Simulation summary

compound; symmetry; case; functional; remark; result
α-quartz SiO2; P3221; Mg on Si's site next to interstitial Na, charge 0, spin 1/2, about C1 symmetry, nucleus: Mg with 4 O at 1.82 to 1.97 Å, part of the defect, 1.97 Å from the atom with the most spin; PBEsol on HSE06 geometries; -; N↑ − N↓ in the atom's Voronoi cell -0.006 electrons
AlN; -; Hf–N complex (Hf_Al–N_i), charge +1, spin 1/2, about C1 symmetry, nucleus: Al with 4 N at 1.85 to 1.87 Å, 2.75 Å from the atom with the most spin; PBEsol on HSE06 geometries; -; "quadrupole coupling constant C_Q(²⁷Al) 7.94 MHz; N↑ − N↓ in the atom's Voronoi cell 0.027 electrons"
CoSi; P2_13; nitrogen atoms inserted at random interstitial positions, 12.0 per 100 lattice sites, begun with parallel moments, atoms at rest, averaged over directions, two spin channels in parallel; LDA + Kubo-Greenwood on PBEsol geometries; "not checked against measurements; spin mixing could raise it; unreliable and perhaps mostly an artifact, as the method gives even the perfect crystal a sizable resistivity; the host has few or slow carriers, so it may be off severalfold; not fully relaxed"; "residual resistivity ρ_0 337 μΩ·cm; residual electrical resistivity normalized by defect concentration 28 μΩ cm per % of sites"
CNH2–H bond-breaking step CHNH2* → CNH2* + H* on Al-terminated D023-ZrAl3(110); -; -; harmonic transition-state theory on r²SCAN+rVV10//rev-vdW-DF2; the same calculation in rev-vdW-DF2 missed its lab check on barriers; "200 °C forward rate constant, log10(k/s⁻¹) 4.4; 300 °C forward rate constant, log10(k/s⁻¹) 5.9; 400 °C forward rate constant, log10(k/s⁻¹) 7.0; log10 of the backward rate constant in site⁻¹ s⁻¹ at 300 °C and unit coverages 6.3"
amorphous gallium zinc oxide with an atomic Ga:Zn ratio of 1:1; -; "O atom (bonded to 1 Ga and 2 Zn; 3.11 Å from the defect) at an O vacancy holding two H (charge 0; as two H on metals; the missing O was bonded to 1 Ga and 2 Zn; nearest metals Ga at 1.8 Å, Zn at 2.0 Å, Zn at 2.1 Å, Zn at 2.8 Å and Zn at 3.7 Å)"; HSE06 on r²SCAN geometries; "such values missed their lab check; a learned potential made the glass"; ¹⁷O QCC (C_Q) 5.54 MHz
hydroxyl-covered (0001) face of alpha-Al2O3 with 15.3 bridged OH groups/nm²; -; "band of the bend of OH bonded to two Al (mixed with the bend of OH bonded to two Al and Mo; the 4th highest in wavenumber of 7 such; one mode per cell) at the reacting site before the step O-H* + (O)2MoF4* → (O)3MoF3* + HF (earlier: MoF6 binds at O-H and loses F as HF, then the grafted group loses F as HF to another O-H), 1.4 nm² cell"; PBEsol; such values missed their lab check in r2SCAN+rVV10; harmonic vibrational frequency 848 cm⁻¹
intergranular diffusion of Re along the Σ9 (114)[1-10] symmetric tilt boundary in bcc Mo; -; -; RPBE; the same calculation in r2SCAN missed its lab check; "diffusion activation energy along [1-10], including any defect formation 2.49 eV; diffusion activation energy along [22-1], including any defect formation 2.65 eV; activation energy difference relative to bulk diffusion, along the easiest direction -1.56 eV; E_a,gb(min) − E_a,bulk + ΔE_seg -2.09 eV"
rearranged form of fluorinated β-Ga2O3(010), with terminal F and bridging F; -; recoil ejection of F from the surface, kick along the outward normal to the F atom, which has 2 F-Ga bonds to the surface and lies 0.31 Å below the highest atom, 1.37 nm² cell at 0 K; HSE06 on r²SCAN geometries; not checked against measurements; energy required to fully detach neutral F without re-optimisation of any atomic positions 6.15 eV
polar orthorhombic (Pca21) Hf0.75Zr0.25O2 with Ca on 6.25% of the cation sites and compensating vacancies on 3.12% of the O sites; -; stress-free, one quasi-random Hf23Zr7Ca2O62 cell; r²SCAN+rVV10; not checked against measurements; "cell parameter a 5.249 Å; unit-cell parameter b 5.033 Å; c-axis lattice parameter 5.093 Å"
Ni2Al3; P-3m1; Pd on the Ni site; r2SCAN; -; "QTAIM atomic charge q(Pd) -3.06 e; local magnetic moment on Pd 0 μB; defect relaxation volume 6.4 Å^3; closest Pd-Al contact 2.47 Å; closest Pd-Ni contact 2.76 Å"
amorphous indium gallium oxide with an atomic In:Ga ratio of 1:2; -; "O atom (of a hydroxyl; neighbours Ga at 1.90 Å (which has 4 O), Ga at 1.94 Å (4 O); H at 0.979 Å; 0.98 Å from the defect) at interstitial H (charge +1; as a hydroxyl; nearest metals Ga at 2.4 Å, Ga at 2.4 Å, Ga at 3.0 Å, Ga at 3.1 Å and In at 3.4 Å), 1 eV broadening, energy scale calibrated to ZnO's measured peak"; LAK with a full core hole on r²SCAN geometries; "not checked against measurements; a learned potential made the glass"; "absolute height of the 1st of 2 peaks in the oxygen K-edge absorption spectrum 1.85 Mb; σ_abs at O K-edge peak 2 of 2 0.46 Mb"
ZrC; Fm-3m; in tension along [111], other stresses relaxed; RPBE; past the first instability in r2SCAN; "true axial stress σ_t under 17.5% tensile strain 53.7 GPa; true axial stress σ_t under 20% tensile strain 58.4 GPa; true axial stress σ_t under 22.5% tensile strain 62.3 GPa; true axial stress σ_t under 25% tensile strain 65.6 GPa; true axial stress σ_t under 27.5% tensile strain 68.1 GPa; true axial stress σ_t under 30% tensile strain 70.0 GPa"
gaseous BMe3(NCMe); -; name: (acetonitrile)trimethylboron; binary-encounter-Bethe (BEB) theory on Hartree-Fock orbitals with an ωB97M-V threshold; this method missed its lab check; σ_max (total electron-impact ionization) 17.9 Å²
gaseous WH2F3; -; name: trifluorodihydridotungsten; G0W0@ωB97X-D3(BJ)//ωB97X-D3(BJ); not checked against measurements; electron binding energy of occupied level 13, numbered downward from the highest with degenerate levels taken together 37.6 eV
fluorinated (-111) surface of monoclinic ZrO2 with 18.0 F atoms per nm²; -; "reaction Zr* + 4 F* + H(Me2amd)(g) → Zr vacancy + ZrF3(Me2amd)(g) + HF(g) (Me2amd = N,N'-dimethylacetamidinate) at a top Zr atom (originally bonded to 6 F; already out on the surface, 6.4 Å from its lattice site), in a rebuilt form of the surface, 1.33 nm² cell"; ωB97M-V//r²SCAN+rVV10; "r2SCAN+rVV10 missed its lab check on which materials etch; the surface has many rebuilt forms, and lower ones may exist; the surface is metastable, as it has a lower form"; overall reaction energy per atom removed 2.80 eV
gaseous SH(OMe); -; name: hydrido(methoxo)sulfur; G0W0@ωB97X-D3(BJ)//ωB97X-D3(BJ); not checked against measurements; "electron binding energy of occupied level 8, numbered downward from the highest with degenerate levels taken together 21.6 eV; electron binding energy of occupied level 9, numbered downward from the highest with degenerate levels taken together 24.0 eV; electron binding energy of occupied level 10, numbered downward from the highest with degenerate levels taken together 32.3 eV"
Ge4SeS3; P-1; F on the S site, an ordered alloy, on the 2i site with 3 Ge neighbours at a mean 2.44 Å, with the pure elements as reservoirs; HSE06; not checked against measurements; "energy of defect formation with the Fermi level at the gap centre -1.36 eV; lowest-formation-energy charge state at midgap 1 e; defect formation energy at the valence band maximum (q = +1) -2.18 eV; defect formation energy at the valence band maximum (q = -1) -0.15 eV"
GaS monolayer, free-standing, with one top-side S point vacancy and one Ca atom; -; at the transition state for passing through; r²SCAN+rVV10; -; sheet distortion energy (E_dist) 3.87 eV
cristobalite-like GeSe2; I-42d; interstitial N atom; HSE06; "a lower state may be missing; this method missed its lab check on levels"; "zero-phonon energy for hole capture at a centre of charge -1 1.43 eV; E_rel (h⁺ capture at q = -1) 0.89 eV; mean phonon energy ħω for hole capture at q = -1 24 meV; classical activation energy for non-radiative capture of a hole by the defect with charge -1 0.08 eV; luminescence peak if a centre of charge -1 captures a hole radiatively 0.53 eV; photoluminescence linewidth at 300 K for recombination of a valence-band hole with the defect in charge state -1 0.52 eV"
Zn4SeS3; P-43m; Nb on Zn's site, an ordered alloy; HSE06; "less sure for a partly filled d or f shell; the host's gap may be too narrow"; "ε(+2/+1) − E_v 0.68 eV; E_c − ε(+2/+1) 2.36 eV; ε(+1/0) − E_v 2.51 eV; E_c − ε(+1/0) 0.52 eV"
a-In–Ga–Zn–O with cation ratio In:Ga:Zn = 3:2:1; -; "Zn atom (bonded to 5 O; 3.02 Å from the defect) at an O vacancy holding one H (charge -1; as H on metal; the missing O was bonded to 1 In, 1 Ga and 2 Zn; nearest metals Ga at 1.8 Å, Zn at 1.8 Å, In at 2.4 Å, Zn at 2.4 Å and Ga at 2.6 Å)"; LAK on r²SCAN geometries; "such values missed their lab check; a learned potential made the glass; it may ionize in a larger cell; metals trap two of the electrons, and in HSE06 such forms are almost never as stable as charge +1"; C_Q(⁶⁷Zn) -8.6 MHz
O2(ads) on Ir(100); -; -; optB88-vdW//rev-vdW-DF2; the same calculation in rev-vdW-DF2 missed its lab check; "energy of adsorption (negative = exothermic) -2.02 eV; E_f (vs. H2O(g), H2(g)) 2.75 eV"
fluorite CaF2; -; La–vacancy complex (La_Ca–V_F), charge 0, atom: F with 3 Ca at 2.39 Å and 1 La at 2.42 Å, 2.4 Å from the defect; HSE06 ΔSCF on r²SCAN geometries; such values missed their lab check, which had only other elements; F 1s core-level binding energy shift from the defect-free crystal 0.27 eV
the first transition state in the aqueous cleavage of the Ge-O bond of Ge(GeH3)(OH)2-OGeH3 (a cluster model of germanium's native oxide) by HF; -; "3 further explicit waters, etchant at 1 mol/L, associative path; at this point: Ge-F forms"; B3LYP-D4/C-PCM; -; "interatomic distance r(Ge-O) for the bond to the departing group 1.795 Å; imaginary frequency magnitude 63 cm⁻¹; incipient Ge–F bond length 2.417 Å; entering group–reaction centre–leaving group angle 173 degrees"
amorphous In-Ga-Zn oxide (In:Ga:Zn = 2:1:3); -; "O atom (bonded to 3 In; 3.00 Å from the defect) at an O vacancy (charge +2; the missing O was bonded to 2 In and 1 Zn; nearest metals Zn at 2.1 Å, In at 2.4 Å, In at 2.8 Å, Zn at 3.1 Å and Zn at 3.1 Å)"; r2SCAN; "such values missed their lab check; a learned potential made the glass; includes a lasting rearrangement of the glass"; "¹⁷O QCC (C_Q) 4.34 MHz; η_Q 0.30"
extra H₂O molecule, whole or dissociated into two OH groups, in amorphous Ga-Zn oxide (Ga:Zn = 2:1); -; mean over sites beside voids; HISS; "a learned potential made the glass; not checked against measurements, and a related check on crystals missed"; energy change on splitting the molecule into two hydroxyl groups -0.28 eV
zinc-blende ZnS; F-43m; C on the Zn site; r2SCAN; -; "number of unpaired electrons in the +2 charge state 0.0; number of unpaired electrons in the +1 charge state 1; number of unpaired electrons in the 0 charge state 0.0; number of unpaired electrons in the -1 charge state 1; number of unpaired electrons in the -2 charge state 0.0; m_loc(C), q = +1, PAW-sphere projection 0.41 μB"
Si; -; S–F complex (S_Si–F_i), charge 0, spin 1/2, about Cs symmetry, nucleus: Si with 4 Si at 2.36 to 2.37 Å, 8.06 Å from the atom with the most spin; r²SCAN on HSE06 geometries; "probably depends on the cell's size; sensitive to the k-mesh; the isotropic part lacks core polarization"; "²⁹Si isotropic hf coupling (A_xx + A_yy + A_zz)/3 -18.5 MHz; anisotropic ²⁹Si hyperfine constant b (A∥ = a + 2b) -0.33 MHz"
amorphous gallium zinc oxide with an atomic Ga:Zn ratio of 1:5; -; "H atom (of a hydroxyl; nearest O at 0.969 and 2.77 Å; its O has Ga at 1.93 Å (which has 4 O), Zn at 2.07 Å (4 O), Zn at 2.31 Å (5 O)) at interstitial H (charge +1; as a hydroxyl; nearest metals Ga at 2.5 Å, Zn at 2.6 Å, Zn at 2.9 Å, Zn at 2.9 Å and Zn at 3.0 Å)"; r2SCAN; "such values missed their lab check, which had only other elements; a learned potential made the glass"; "quadrupolar coupling C_Q(²H) 0.294 MHz; η_Q 0.04"
gaseous Ge(NH2)(dmamp)⁺; -; doublet, cation of: amido(1-dimethylamino-2-methyl-2-propoxo)germanium; ωB97X-D3(BJ); -; "q_Hirshfeld(Ge) 0.53 e; Hirshfeld charge on the NH2 ligand 0.02 e; Hirshfeld charge on the 1-dimethylamino-2-methyl-2-propoxo ligand 0.45 e; Hirshfeld ρ_s(Ge) 0.58; Hirshfeld spin population on the NH2 ligand 0.19; Hirshfeld spin population on the 1-dimethylamino-2-methyl-2-propoxo ligand 0.24"
InP; F-43m; periodically ordered alloy containing 1 Te_P per 8 P lattice sites, neutral In8P7Te cell of symmetry F-43m, in tension along [111], other stresses relaxed; r2SCAN; -; "volumetric strain at a tensile strain of 1% 0.4 %; volumetric strain at a tensile strain of 2.5% 1.0 %; volumetric strain at a tensile strain of 5% 2.2 %; volumetric strain at a tensile strain of 7.5% 3.5 %; volumetric strain at a tensile strain of 10% 5.1 %; volumetric strain at a tensile strain of 12.5% 6.7 %"
first intermediate in the aqueous cleavage of the Si-O bond of SiF3-OSiH3 (a cluster model of SiO2) by water (helped by acetic acid); -; "3 further explicit waters, etchant at 1 mol/L, associative path; at this point: adduct"; ωB97M-V/SMD//B3LYP-D4; -; "Wiberg bond index (WBI) for the Si-O bond to the departing group 0.69; charge of the central Si in Knizia's intrinsic atomic orbital scheme 2.03 e; IAO-derived partial atomic charge on the O being displaced -1.01 e"